Computed values

Calculations on Pd$_6$Si$_2$Ge [P$\bar{6}$] with DFT-r2SCAN (remark: doubtful: it includes the strain energy of another functional's geometry) yield a mixing energy relative to Pd$_2$Ge and Pd$_2$Si in the P$\bar{6}$2m structure of -15.53 meV/atom.